formula  space group  functional  conduction-band effective mass [mₑ]
Rb2CrO4  Pnma  DFT-r2SCAN  9.70